## am-InGaZnO4, O atom (bonded to 1 In, 1 Ga and 2 Zn; to 1 In and 2 Zn without the defect; 3.94 Å from the defect) at interstitial H (charge -1; as a hydroxyl; nearest metals Ga at 2.5 Å, Ga at 2.5 Å, Ga at 2.8 Å, Ga at 2.9 Å and In at 3.0 Å)
DFT (r2SCAN) results
remark: not checked against measurements; a learned potential made the glass; metals trap two of the electrons, and in HSE06 such forms are almost never as stable as charge +1; includes a lasting rearrangement of the glass; without the cell's charged background, about 0.2 eV higher per unit of positive charge; with the core hole its sign may differ
O 1s BE shift (initial state only) vs. mean O BE of the defect-free film: 0.07 eV
initial-state chemical shift of the O 1s XPS binding energy from the same atom's defect-free value: 0.58 eV